Simulation summary

PET-OMat-S (machine-learned potential) predicts that a neutral Ni-on-Pd antisite in PdNi2S4 [I41/amd] (28-atom cell, from the pure elements) has a formation enthalpy of -0.21 eV.
r²SCAN gives a neutral rhodium monovacancy (11-fold site) in HfRh6SiP3 [P-6, No. 174] (33-atom cell, chemical potentials of the pure elements) a formation enthalpy of 1.81 eV.
r2SCAN+rVV10 predicts that a neutral W vacancy in TaWS2Se2 [R3m] (24-atom cell, from the pure elements) has a formation enthalpy of 5.32 eV.
GGA-PBEsol predicts that neutral antisite iron on the copper sublattice (site 1 of 2) in FePtCu2 [I-4m2, No. 119] (32-atom cell, chemical potentials of the pure elements) has a formation enthalpy of 0.13 eV.
r²SCAN predicts that neutral antisite iron on the platinum sublattice in FePtPdNi5 [P4/mmm, No. 123] (32-atom cell, chemical potentials of the pure elements) has a formation enthalpy of -0.20 eV.
GGA-PBEsol predicts that neutral antisite silver on the palladium sublattice (site 1 of 4) in FePd9Ag2 [P4/mmm, No. 123] (24-atom cell, chemical potentials of the pure elements) has a formation enthalpy of 0.40 eV.
r2SCAN+D4 gives a neutral cadmium monovacancy (site 3 of 4) in Cd4ZnSe2Te3 [Imm2, No. 44] (30-atom cell, chemical potentials of the pure elements) (remark: doubtful: it includes the strain energy of another functional's geometry) a formation enthalpy of 2.94 eV.
HSE predicts that a neutral Pt vacancy (4-fold site) in Ca2RhPt3Ga4 [P-4m2] (30-atom cell, from the pure elements) (remark: doubtful: it includes the strain energy of another functional's geometry) has a formation enthalpy of 2.32 eV.
HSE predicts that a neutral niobium monovacancy in Sr3Nb2O7 [I4/mmm, No. 139] (24-atom cell, chemical potentials of the pure elements) (remark: doubtful: it includes the strain energy of another functional's geometry) has a formation enthalpy of 5.74 eV.
HSE gives a neutral titanium monovacancy (11-fold site) in Ti5GaSi2 [I4/mcm, No. 140] (32-atom cell, chemical potentials of the pure elements) (remark: doubtful: it includes the strain energy of another functional's geometry) a formation enthalpy of 2.89 eV.
DFT-LDA predicts that neutral antisite aluminum on the silver sublattice in TiAgAl2 [I-4m2, No. 119] (36-atom cell, chemical potentials of the pure elements) (remark: doubtful: it includes the strain energy of another functional's geometry) has a formation enthalpy of -0.82 eV.
PET-MAD-S 1.6 (machine-learned potential) gives a neutral Sn vacancy (3-fold site) in Sn4Bi2P [R-3m] (28-atom cell, from the pure elements) a formation enthalpy of 0.22 eV.
GGA-PBEsol predicts that a neutral Mo vacancy (site 2 of 3) in Mo3Rh5 [Amm2] (32-atom cell, Mo-rich) has a formation enthalpy of 2.33 eV.
r2SCAN+rVV10 predicts that a neutral sulfur monovacancy in SnS [P21/m, No. 11] (32-atom supercell, Sn-rich conditions) has a formation enthalpy of 1.27 eV.
DFT-LDA predicts that a neutral gallium monovacancy (site 6 of 6) in ordered Ga0.75Al0.25As [R3m, No. 160] (48-atom cell, chemical potentials of the pure elements) (remark: doubtful: it includes the strain energy of another functional's geometry) has a formation enthalpy of 3.49 eV.
r2SCAN+rVV10 predicts that a neutral cobalt monovacancy in TiCoAgAl [P4mm, No. 99] (32-atom cell, chemical potentials of the pure elements) (remark: doubtful: it includes the strain energy of another functional's geometry) has a formation enthalpy of 0.54 eV.
HSE gives a neutral Sb vacancy (5-fold site) in Ba2Cu4SnSb3 [P-4m2] (30-atom cell, from the pure elements) (remark: doubtful: it includes the strain energy of another functional's geometry) a formation enthalpy of 2.88 eV.
MACE-MPA-0 (machine-learned potential) predicts that a neutral interstitial hydrogen atom in LiLa2RuO6 [P21/c, No. 14] (40-atom cell, chemical potentials of the pure elements) (remark: not the ground state) has a formation enthalpy of -0.70 eV.
BLYP gives a neutral tin monovacancy (site 1 of 3) in Sn3Ge3Se5Te [P3m1, No. 156] (36-atom cell, chemical potentials of the pure elements) (remark: doubtful: it includes the strain energy of another functional's geometry) a formation enthalpy of -0.08 eV.
GGA-PBEsol predicts that a neutral Ir vacancy in Ru2IrNiAl4 [R-3m] (32-atom cell, from the pure elements) has a formation enthalpy of 2.65 eV.
DFT-LDA predicts that a neutral copper monovacancy (site 1 of 3) in InCu3Ga4O8 [Pmm2, No. 25] (32-atom cell, chemical potentials of the pure elements) (remark: doubtful: it includes the strain energy of another functional's geometry) has a formation enthalpy of 1.33 eV.
GGA-PBEsol predicts that neutral antisite mercury on the magnesium sublattice in ordered Mg0.5Hg0.5Se [I-42d, No. 122] (32-atom cell, chemical potentials of the pure elements) has a formation enthalpy of 2.02 eV.
HSE gives a neutral I vacancy (site 1 of 2) in Cs2NbClI5 [I4mm] (36-atom cell, from the pure elements) (remark: doubtful: it includes the strain energy of another functional's geometry) a formation enthalpy of 1.35 eV.
GGA-PBEsol gives a neutral oxygen monovacancy (site 2 of 2) in B2O3-I (45-atom supercell, B-rich conditions) a formation enthalpy of 1.76 eV.
optPBE-vdW predicts that a neutral molybdenum monovacancy in MoPd2 [I4/mmm, No. 139] (27-atom supercell, Pd-rich conditions) (remark: doubtful: it includes the strain energy of another functional's geometry) has a formation enthalpy of 1.21 eV.
GGA-PBEsol gives a neutral silver monovacancy in Ba2MgAg2 [P4/mbm, No. 127] (30-atom cell, chemical potentials of the pure elements) a formation enthalpy of 0.43 eV.
DFT-LDA gives a neutral silicon monovacancy (next to 1 Ge, 1 Si and 2 Sn) in ordered Sn0.125Ge0.6875Si0.1875 [Pm, No. 6] (32-atom cell, chemical potentials of the pure elements) (remark: doubtful) a formation enthalpy of 1.50 eV.
r2SCAN+SOC predicts that a neutral interstitial lithium atom in Al3N2As [P3m1, No. 156] (36-atom cell, chemical potentials of the pure elements) (remark: doubtful: it includes the strain energy of another functional's geometry) has a formation enthalpy of 0.37 eV.
r²SCAN predicts that a neutral tin monovacancy (next to 3 Si and 1 Sn) in ordered Sn0.1875Ge0.0625Si0.75 [Cm, No. 8] (32-atom cell, chemical potentials of the pure elements) has a formation enthalpy of 0.63 eV.
DFT-LDA predicts that a neutral antimony monovacancy in LiBaSb [P63/mmc, No. 194] (24-atom cell, chemical potentials of the pure elements) (remark: doubtful: it includes the strain energy of another functional's geometry) has a formation enthalpy of 3.73 eV.
GGA-PBEsol gives a neutral lanthanum monovacancy (12-fold site) in LaAuAl [Imm2, No. 44] (24-atom cell, chemical potentials of the pure elements) a formation enthalpy of 3.03 eV.
r2SCAN+D3(BJ) predicts that a neutral indium monovacancy in Sc2InGaN4 [Pmmm, No. 47] (32-atom cell, chemical potentials of the pure elements) has a formation enthalpy of 4.35 eV.